When the band of the Al-N stretch of N bonded to Al and two C (one mode per cell) at the reacting site after the step Hf(NMe2)4 → Hf(NMe2)3* + NMe2* on bare AlN(10-10) surface with no adsorbates (simulation cell of 0.9 nm²) is calculated with DFT-PBEsol (remark: not checked against measurements; the product may have lower forms; less sure, as it couples to atoms that were held; rough, from few k-points), the infrared intensity per cell, sum of the two in-plane polarizations is 130 km/mol.
We ran r²SCAN+rVV10 on the band of the C-C stretch of CH3 bonded to C (mixed with the C-C stretch of CH bonded to two C and Ru; the higher in wavenumber of 2 such; one mode per cell) at the reacting site after the step O-H* + Ru(EtCp)(dmpd) → O-Ru(dmpd)* + EtCpH (dmpd = 2,4-dimethylpentadienyl) on SiO2(101) (α-cristobalite, 4.9 single silanols/nm²) (simulation cell of 1.6 nm²) (remark: such values missed their lab check in r2SCAN+rVV10; the product may have lower forms) and found that its ω_harm is 1301 1/cm and its harmonic freq. (deuterated, H → D) is 1287 1/cm.
We ran rev-vdW-DF2 on an ordered monolayer of the phosphonic acid C11H23O3P (R-PO(OH)2 → RPO3H* + ½ H2, R = undec-10-enyl) on unmodified platinum (111) (remark: this kind of calculation missed its lab check; at one density or more, includes a rearrangement of the surface) and found that its grafting density σ with minimum energy per molecule (σ = 3.75, 4.28 or 5) is 3.75 molecules/nm².
When the reaction Ge-H* + Ti(NMe2)4 → Ge-Ti(NMe2)3* + HNMe2 (ligand exchange on a hydrogen-ended surface) on H-ended Ge(111), one H bonded to each top-layer Ge atom (surface supercell of 1.25 nm²) is calculated with rev-vdW-DF2//r²SCAN+rVV10 (remark: not checked against measurements), the E(separated products) − E(separated reactants) is -0.34 eV.
We ran DD-PBE0 on HSE06 geometries on a complex of oxygen at an interstitial site and a scandium-on-silicon substitution in 4H-silicon carbide (P6_3mc) (4H polytype, charge 0, spin 1/2, on the quasi-cubic site of Si, about Cs symmetry, nucleus: Si with 1 O at 1.66 Å and 3 C at 1.84 to 1.86 Å, 2.66 Å from the atom with the most spin) (remark: the isotropic part lacks core polarization) and found that its A_iso(²⁹Si) is -34.2 MHz and its anisotropic ²⁹Si hyperfine constant b (A∥ = a + 2b) is -4.54 MHz.
We ran HSE06 ΔSCF on r²SCAN geometries on a complex of an oxygen-on-arsenic substitution and a carbon-on-arsenic substitution in zinc-blende aluminum arsenide (charge 0, atom: O with 3 Al at 1.92 to 1.93 Å, part of the defect) (remark: such values missed their lab check; one k-point can split like atoms by about 0.3 eV) and found that its ΔEB(O 1s) relative to O_As (q = +1) is -0.28 eV.
When the removal of one surface atom as Ta(g) on bare TaN(100) in the cubic structure following oxygen adsorption, 15.6 × 10¹⁴ cm⁻² O added (cell area 0.77 nm²) is calculated with RPBE//r²SCAN+rVV10 (remark: not checked against measurements; a rebuilt layer, which a real surface needn't reach; an upper bound; r2SCAN+rVV10's magnetism here may be an artefact; the slab may be too thin; the starting surface has a lower form), the E_rem, lowest value among the sites found, any ligands sourced from the surface is 12.41 eV.
When an O atom (bonded to 2 Ga and 1 Zn at 1.85 to 2.02 Å) in non-crystalline Ga-Zn oxide of metal composition Ga:Zn = 1:2 (non-defective cell, melt-quench realization 5) is calculated with HSE06 on r²SCAN geometries (remark: such values missed their lab check; a learned potential made the glass), the NQCC C_Q for ¹⁷O is -4.38 MHz.
We ran LAK on r²SCAN geometries on a Ga atom (bonded to 5 O; 2.40 Å from the defect) at interstitial H (charge +1; as a hydroxyl; nearest metals Ga at 2.4 Å, Ga at 2.5 Å, Ga at 2.7 Å, Ga at 2.7 Å and In at 3.5 Å) in amorphous In-Ga oxide (In:Ga = 1:5) (remark: such values missed their lab check; a learned potential made the glass; includes a lasting rearrangement of the glass) and found that its ⁷¹Ga quadrupole coupling constant (C_Q) is -15.3 MHz.
We ran ωB97M-V/SMD//B3LYP-D4 on the aqueous cleavage of the Ti-O bond of TiF3-OSi(OH)3 (a cluster model of a silicate of Ti) by water (3 extra explicit H2O, pure water, hydrolysis reaction) (remark: this method missed its lab check; no saddle was found, so a constrained structure stands in for it; includes the metal's uptake of water; the metal may hold too few waters; forms with a further bridge, which can be much lower, were left out) and found that its free energy barrier to Ti–O bond breaking measured from the isolated reactants at 25 °C is -7.9 kJ/mol.
When interstitially incorporated Be in amorphous Pd80Si20 (initially placed in the largest voids and relaxed, averaged over sites) is calculated with DFT-r2SCAN (remark: a learned potential made the glass), the atomic magnetic moment of Be at a local energy minimum is 0 μ_B and the equilibrium distance between Be and the closest atom is 2.21 angstrom.
When an extra Cl atom in amorphous Ta4N5 (mean over cells, most stable site half filled in equilibrium with ideal Cl2 gas) is calculated with RPBE on rescaled r²SCAN geometries (remark: not checked against measurements; a most stable site has a host atom moved to another place, and a lower one may have been missed; a cell of the glass isn't fully settled; a learned potential made the glass), the decimal logarithm of the gas-phase pressure in bar at 25 °C is -7.4, the decimal logarithm of the gas-phase pressure in bar at 100 °C is -4.0 and the decimal logarithm of the gas-phase pressure in bar at 400 °C is 1.8.
We ran r²SCAN on PBEsol geometries on nickel atoms randomly occupying aluminum lattice sites in cubic trinickel aluminide (Pm-3m) (defect site fraction 12.0/100 overall, 48% on Al sites, spin-polarized with FM initial guess) (remark: any ferromagnetism of this host is weak, and may not be real; this functional tends to overestimate metals' moments) and found that its mean absolute local magnetic moment is 0.49 μ_B and its highest absolute value of the atom-resolved magnetic moments mi is 0.81 μ_B.
When a complex of a scandium-on-hafnium substitution and a fluorine-on-oxygen substitution in ferroelectric orthorhombic hafnium oxide (charge -1, spin 1/2, on the O site with 3 Hf at a mean 2.10 Å, about C1 symmetry, nucleus: Hf with 6 O at 2.06 to 2.34 Å and 1 F at 2.32 Å, with the most spin) is calculated with r²SCAN on HSE06 geometries (remark: this charge is never the stable one; the electron may be partly the host's own), the spin-up minus spin-down electron count in the atom's Voronoi cell is 0.229 electrons.
When the complex of PtH4F2 with AlH2F formed when PtH3F3 and AlH3 exchange ligands in the gas phase (total spin 1) is calculated with r²SCAN-D4//ωB97X-D3(BJ) (remark: not checked against measurements; a species has a lower, rearranged form; strong spin-orbit coupling is left out), the ΔH(298 K) relative to separated reactants is -628.5 kJ/mol.
We ran r²SCAN on r²SCAN+rVV10 geometries on a Ga atom (in C4H10Ga; bonded to 2 C, and to 2 O of the surface) of reacted GaEt3 (split into C4H10Ga (on O) and C2H5 (on Ga)) on bare β-Ga2O3 (010) surface (0.73 nm⁻² coverage) (remark: the surface is metastable, as it has a lower form; other products may be lower) and found that its net Bader charge of the gallium atom in the ground state is 1.47 e, its Ga Bader charge (core-hole state, incl. hole charge) is 1.77 e and its screening electrons gained by the adsorbate with the core hole (Bader count, which overstates charge transfer) is 0.26.
When the reactant complex of the gas-phase oxidative addition Rh(EtCp) + H2S → RhH(EtCp)(SH) (total spin 1) is calculated with r²SCAN-D4//ωB97X-D3(BJ) (remark: not checked against measurements), the ΔH(298 K) relative to separated reactants is -128.8 kJ/mol.
We ran DD-PBE0 on HSE06 geometries on a chromium-on-germanium substitution in argutite (germanium dioxide) (charge -1, spin 3/2, about D2h symmetry, nucleus: Ge with 6 O at 1.84 to 1.92 Å, 3.43 Å from the atom with the most spin, mean of 4 alike) (remark: the isotropic part lacks core polarization) and found that its a_iso(⁷³Ge) is -1.09 MHz and its ⁷³Ge axial hyperfine parameter b (defined by A∥ = a + 2b) is -0.10 MHz.
When an extra W atom in amorphous SiOₓ with x = 1.5 (charge +2, Fermi level at mid-gap, mean over cells' lowest sites) is calculated with HSE06 on r²SCAN geometries (remark: not checked against measurements; the glass is a bond-switching model; the glass settled further in some cells), the solution energy relative to a free W atom is -0.63 eV.
We ran DD-RSH-CAM on a titanium-on-indium substitution in cubic ordered In0.25Al0.75P (P-43m) (ordered alloy) and found that its shortest Ti–P bond length, q = +1 is 2.38 angstrom, its Ti off-site displacement, q = +1 is 0.02 angstrom, its shortest Ti–P bond length, q = -1 is 2.50 angstrom and its Ti off-site displacement, q = -1 is 0.00 angstrom.
When CH3NCH/NiAl(100) (Al-terminated) is calculated with RPBE//rev-vdW-DF2 (remark: the same calculation in rev-vdW-DF2 missed its lab check), the formation energy referenced to gas-phase CH4, NH3 and H2 is 1.66 eV.
When Mg on Ga's site next to interstitial F in wurtzite GaN (P63mc) (charge 0, Cs symmetry) is calculated with DFT-r2SCAN, the bond length r(F–N) in the defect centre is 1.502 angstrom, the bond length r(Mg–F) in the defect centre is 1.861 angstrom and the total magnetic moment (spin contribution) is 0 μ_B.
We ran r²SCAN+rVV10 on AlN with dual cation substitution by Mg (8.33%) and Hf (8.33%) in the layered-hexagonal (h-BN-type) phase, layers held planar (epitaxially strained to the (0001) plane of the wurtzite phase at -2% biaxial strain, single Al40Mg4Hf4N48 SQS) and found that its effective coordination number of aluminum is 3.3, its average length of bonds to Al is 1.790 angstrom, its effective coordination number of magnesium is 3.7, its average length of bonds to Mg is 1.936 angstrom, its effective coordination number of hafnium is 4.0 and its average length of bonds to Hf is 1.981 angstrom.
We ran rev-vdW-DF2 on solid Ta(C5Me5)2H3 (molecular solid, P21/c, 8 f.u. per primitive cell) and found that its calculated density is 1.660 g cm⁻³ and its lattice parameter (unique axis) is 18.868 angstrom.
When heavily doped SiGe (F-43m) with 3.12% substitution of Si by V ([V] = 7.3×10²⁰ cm⁻³) (atomically ordered alloy, neutral dopants on a regular lattice, r2SCAN cell of the dopant-free crystal, SOC off) is calculated with DFT-r2SCAN (remark: not checked against measurements), the proportion of the CBM wavefunction residing on V is 11 % and the Ec(minority spin) − Ec(majority spin) is 0.009 eV.
We ran r²SCAN+rVV10 on polar orthorhombic HfO2 (space group Pca2_1) with 6.25% of the cations replaced by La and 6.25% by Nb (uniform cation-plane-crossing switching path through Pbcm (oxygen crosses), (001) film, ε_biax = +2%, one quasirandom Hf28La2Nb2O64 cell) and found that its volume per cation site (TS) is 33.64 Å3 and its calculated Eg (at the transition state) is 3.32 eV.
When a complex of an oxygen interstitial and a niobium-on-zirconium substitution in monoclinic zirconia (P2_1/c) (charge 0, spin 1/2, about C1 symmetry, nucleus: Zr with 8 O at 2.07 to 2.36 Å, 2.12 Å from the atom with the most spin) is calculated with PBEsol on HSE06 geometries (remark: this charge is never the stable one; the isotropic part is numerically unsure by about 3 MHz; the isotropic part lacks core polarization), the isotropic component of the ⁹¹Zr hyperfine tensor is 12.2 MHz.
When the reaction SiH2Br2* → SiH2Br* + Br* on Mo(321) is calculated with harmonic transition-state theory on rev-vdW-DF2 (remark: this method missed its lab check on barriers; it probably has a faster way to split; the saddle is mainly another motion than the bond's breaking; further bonds break past the saddle), the log10 k_fwd (s⁻¹) at 200 °C is 12.6, the log10 k_fwd (s⁻¹) at 300 °C is 12.6, the log10 k_fwd (s⁻¹) at 400 °C is 12.6, the log10 of the reverse reaction rate per site in s⁻¹ at unit coverages and 300 °C is -16.5 and the log10 of the reactive sticking coefficient at 300 °C is 0.0.
When an ordered monolayer of the amine C12H27N (R-NH2 → RNH2*, R = dodecyl) on bare WC(0001), ending in W (5.47 molecules per nm², 2 per cell) is calculated with rev-vdW-DF2 (remark: not checked against measurements), the SAM formation energy per molecule vs the unfunctionalized surface and gas-phase precursor (negative if exothermic) is -1.93 eV, the area-normalized reaction energy with respect to the uncoated substrate and the vapor (negative values favorable) is -10.6 eV/nm² and the WF of the uncoated surface is 5.15 eV.
We ran DFT-r2SCAN on an In atom (bonded to 6 O; 3.72 Å from the defect) at interstitial H (charge +1; as a hydroxyl; nearest metals In at 2.6 Å, In at 2.6 Å, In at 2.9 Å, In at 3.4 Å and In at 3.5 Å) in non-crystalline In-Zn oxide of metal composition In:Zn = 2:1 (remark: such values missed their lab check, which had only other elements; a learned potential made the glass; the sign means little, as η is near 1) and found that its ¹¹⁵In quadrupolar coupling constant C_Q is -276 MHz and its EFG asymmetry parameter η is 0.91.
When the reaction H2O → OH* + H* (dissociative adsorption) on uncovered Ti(0001) surface (surface supercell of 1.19 nm²) is calculated with RPBE//r²SCAN+rVV10 (remark: r2SCAN+rVV10 missed its lab check on barriers; its electronic state is in doubt; r2SCAN+rVV10's magnetism here may be an artefact), the transition-state energy relative to the adsorbed state is 0.27 eV, the apparent activation energy (TS relative to the separated reactants) is -0.10 eV and the reverse activation energy is 2.60 eV.
We ran TASK on an O-vacancy defect near the HfO2(100) (orthorhombic)/SiO2 (amorphous) interface (0.7 Å into orthorhombic HfO2 from interface 1, site bonded to 2 Hf) (remark: one site in one model; shallow levels aren't counted; a lower state of another sort isn't counted) and found that its preferred charge state with EF at the top of the valence band of orthorhombic HfO2 is 2 e and its stable charge state with the Fermi level at the CBM of orthorhombic HfO2 is 0.00 e.